{"compound": "W3Ti", "space_group": "C2/m", "system": "+1% axial strain in the [010] direction", "method": "r2SCAN", "density of states N(E) averaged over approximately E_F ± 0.2 eV [states/eV per atom]": 0.689, "E_strain [meV atom⁻¹]": 1.182, "uniaxial stress σ (positive in tension) [GPa]": 2.377}
{"compound": "PbMgCo4", "space_group": "P-6m2", "system": "P = 10 GPa", "method": "PBEsol", "density of states N(E) averaged over approximately E_F ± 0.2 eV [states/eV per atom]": 1.669, "spin polarization near E_F [%]": -63.04, "maximum site-projected spin moment [μB]": 1.333}
{"compound": "IrRuSi4", "space_group": "R-3m", "system": "at the lattice parameters of RuCoSi4", "method": "SCAN", "density of states N(E) averaged over approximately E_F ± 0.2 eV [states/eV per atom]": 0.351}
{"compound": "CdAu2Ca", "space_group": "Fm-3m", "system": "at the lattice parameters of CaPd2Cd", "method": "LDA (VWN)", "density of states N(E) averaged over approximately E_F ± 0.2 eV [states/eV per atom]": 0.365, "mean Fermi speed [10⁵ m/s]": 9.797}